compound	symmetry	theory	result
trigonal MgNi2O3	P-3m1	r2SCAN+U	maximum integrated spin magnetization within an atomic sphere 1.68 Bohr magnetons
rhombohedral AlSiTe	R-3m	r2SCAN+rVV10	ratio of bulk modulus to shear modulus 1.52; longitudinal wave speed cL 4.15 km s⁻¹; shear-wave speed cs 2.46 km s⁻¹; average sound velocity 2.72 km s⁻¹; ΘD 270 K; minimum lattice thermal conductivity 0.56 W/m-K